DFT results

Compound; Symmetry; Method; Refractive index at long wavelengths; Electronic permittivity; Refractive index at 589 nm; Birefringence at long wavelengths; Birefringence at 589 nm; Abbe number
C7H8KNO3; P21/c; r2SCAN+rVV10 shifted to the HSE06 gap; 1.72; 2.97; 1.77; 0.175; 0.198; 21